DFT results

TiMnS₄ (space group P2/m) was studied in r²SCAN+rVV10, where its shear modulus equals 27.1 GPa, its elastic modulus (E) equals 66.0 GPa, its Poisson's ratio ν equals 0.22, its crystal density equals 3.42 g/cm³, its bulk modulus −V(∂P/∂V) equals 30.4 GPa and its universal anisotropy index A^U equals 4.4.
V2RhAl2 (space group I4/mmm) was studied in r2SCAN meta-GGA, where its shear modulus equals 105 GPa, its elastic modulus (E) equals 263 GPa, its Poisson's ratio ν equals 0.26, its crystal density equals 6.27 g/cm³, its bulk modulus −V(∂P/∂V) equals 179 GPa and its universal anisotropy index A^U equals 0.16.
Within r2SCAN meta-GGA, Cu₂Mg₂Ca₃P₄ (space group P-3m1) is found to have a shear modulus of 51.2 GPa, an elastic modulus (E) of 124 GPa, a Poisson's ratio ν of 0.21, a crystal density of 3.22 g/cm³, a bulk modulus −V(∂P/∂V) of 69.2 GPa and a universal anisotropy index A^U of 0.13.
AlZn₃Sr₂ (space group P-6m2) was studied in r2SCAN meta-GGA, where its shear modulus equals 20.8 GPa, its elastic modulus (E) equals 53.1 GPa, its Poisson's ratio ν equals 0.28, its crystal density equals 4.32 g/cm³, its bulk modulus −V(∂P/∂V) equals 37.2 GPa and its universal anisotropy index A^U equals 0.80.
Within r²SCAN+rVV10, TaSe₂S (space group Cmcm) is found to have a shear modulus of 25.5 GPa, an elastic modulus (E) of 64.7 GPa, a Poisson's ratio ν of 0.27, a crystal density of 7.40 g/cm³, a bulk modulus −V(∂P/∂V) of 38.6 GPa and a universal anisotropy index A^U of 4.4.
Within r2SCAN meta-GGA, Rh₄CrMg₃ (space group P4/mmm) is found to have a shear modulus of 72.1 GPa, an elastic modulus (E) of 185 GPa, a Poisson's ratio ν of 0.28, a crystal density of 7.72 g/cm³, a bulk modulus −V(∂P/∂V) of 141 GPa and a universal anisotropy index A^U of 0.43.
In₃Au₂Sr₂ (space group C2/m) was studied in r2SCAN meta-GGA, where its shear modulus equals 19.5 GPa, its elastic modulus (E) equals 51.8 GPa, its Poisson's ratio ν equals 0.33, its crystal density equals 8.21 g/cm³, its bulk modulus −V(∂P/∂V) equals 49.0 GPa and its universal anisotropy index A^U equals 0.74.
Within r2SCAN meta-GGA, Au₂La₃Ca (space group Pmc2₁) is found to have a shear modulus of 14.4 GPa, an elastic modulus (E) of 38.8 GPa, a Poisson's ratio ν of 0.35, a crystal density of 7.77 g/cm³, a bulk modulus −V(∂P/∂V) of 42.2 GPa and a universal anisotropy index A^U of 0.44.
Within r2SCAN meta-GGA, YLa₄N₅ (space group I4) is found to have a shear modulus of 53.7 GPa, an elastic modulus (E) of 141 GPa, a Poisson's ratio ν of 0.31, a crystal density of 6.60 g/cm³, a bulk modulus −V(∂P/∂V) of 119 GPa and a universal anisotropy index A^U of 1.5.
Al₁₀Ca₇ (space group R-3m) was studied in r2SCAN meta-GGA, where its shear modulus equals 30.2 GPa, its elastic modulus (E) equals 74.2 GPa, its Poisson's ratio ν equals 0.23, its crystal density equals 2.20 g/cm³, its bulk modulus −V(∂P/∂V) equals 45.3 GPa and its universal anisotropy index A^U equals 0.42.
Sc6RuSb2 (space group P-62m) was studied in r2SCAN meta-GGA, where its shear modulus equals 42.3 GPa, its elastic modulus (E) equals 108 GPa, its Poisson's ratio ν equals 0.28, its crystal density equals 5.09 g/cm³, its bulk modulus −V(∂P/∂V) equals 80.8 GPa and its universal anisotropy index A^U equals 0.32.
Ru₃Fe (space group Pmmn) was studied in r2SCAN meta-GGA, where its shear modulus equals 141 GPa, its elastic modulus (E) equals 359 GPa, its Poisson's ratio ν equals 0.28, its crystal density equals 11.4 g/cm³, its bulk modulus −V(∂P/∂V) equals 269 GPa and its universal anisotropy index A^U equals 0.04.